vapor-phase ligand metathesis of WH$_2$(O)Cl$_2$ with SiH$_4$ giving WH$_3$(O)Cl and SiH$_3$Cl | ωB97X-D3(BJ) (ωB97X-V for some structures) | activation entropy at 298 K and 1 bar relative to the separated reactants on the singlet surface -147.6 J/(mol K) | ΔZPE‡ (singlet, relative to separated reactants) 7.2 kJ mol⁻¹
gas-phase ligand exchange MoH2(EtCp)2 + Zn(C2H5)2 → MoH(C2H5)(EtCp)2 + ZnH(C2H5) | ωB97X-D3(BJ) | activation entropy at 298 K and 1 bar relative to the separated reactants on the singlet surface -200.0 J/(mol K) | ΔZPE‡ (singlet, relative to separated reactants) -2.2 kJ mol⁻¹
vapor-phase exchange reaction [Co(acac)2] + SiH$_2$Cl$_2$ → [Co(acac)Cl] + SiH$_2$ClOC(CH$_3$)(CHC(CH$_3$)(O)), acac: acetylacetonate | ωB97X-D3(BJ) | activation entropy relative to infinitely separated reactants at 298 K and 1 bar, quartet path -186.6 J/(mol K) | ZPE(TS) − ZPE(reactants), quartet path, reactants at infinite separation 5.8 kJ mol⁻¹
abstraction Ru(CH2CHCHCH2)(PhEt)(g) + O(g) → Ru(cyclo[C(CH$_2$CH$_2$)CHCHCHCHCH])(CH$_2$CHCHCH$_2$)(g) + OH(g), PhEt: ethylbenzene | ωB97X-D3(BJ) (ωB97X-V for some structures) | triplet-path activation entropy from the free reactants (298 K, 1 bar) -117.7 J/(mol K) | ZPE correction to ΔH‡ (triplet surface, relative to separated reactants) -16.6 kJ mol⁻¹
gas-phase reaction WO(OH)2Cl2 + H2O → WO(OH)3Cl + HCl | ωB97X-D3(BJ) | activation entropy at 298 K and 1 bar relative to the separated reactants on the singlet surface -156.7 J/(mol K) | ΔZPE‡ (singlet, relative to separated reactants) -1.9 kJ mol⁻¹
vapor-phase ligand metathesis of SiH$_2$I$_2$ with Al(C$_2$H$_5$)$_3$ giving SiH$_2$ICH$_2$CH$_3$ and Al(C$_2$H$_5$)$_2$I | ωB97X-D3(BJ) | activation entropy at 298 K and 1 bar relative to the separated reactants on the singlet surface -206.9 J/(mol K) | ΔZPE‡ (singlet, relative to separated reactants) 9.6 kJ mol⁻¹
the gas-phase abstraction Ga(CH3)3 + NH2 → Ga(CH2)(CH3)2 + NH3 | ωB97X-D3(BJ) | activation entropy at 298 K and 1 bar relative to the separated reactants on the doublet surface -154.7 J/(mol K) | ZPE(TS) − ΣZPE(isolated reactants) for the doublet path 2.7 kJ mol⁻¹
vapor-phase ligand metathesis of RuH$_3$(O)F with SiH$_4$ giving RuH$_4$(O) and SiH$_3$F | ωB97X-D3(BJ) (remark: a species has a lower, rearranged form) | activation entropy at 298 K and 1 bar relative to the separated reactants on the singlet surface -145.7 J/(mol K) | ΔZPE‡ (singlet, relative to separated reactants) 8.2 kJ mol⁻¹